- initially bare Si(100), with buckled dimers (p(2×2)), then modified (added H: 10.2 per nm²), recoil ejection of H from the surface, kick along the outward normal to the H atom, which has 1 H-Si bond to the surface and is outermost, 1.18 nm² cell at 0 K: HSE06 on r2SCAN geometries (remark: the same calculation in r2SCAN missed its lab check on differences between elements' cohesive energies) energy to remove a neutral H atom to infinity without relaxation 3.48 eV
- monoclinic-phase HfO2 (-111), bare prior to replacing O with 2 Br (0.8 per square nanometre), recoil ejection of HfBr from the surface, whole-group outward normal kick of HfBr (shared ligands counted), surface bonds 6 Hf-O + 1 Br-Hf, Hf depth 2.67 Å below the highest atom, 1.31 nm² cell at 0 K: RPBE on r2SCAN geometries (remark: not checked against measurements) single-point removal energy of neutral HfBr with no geometry optimization 18.83 eV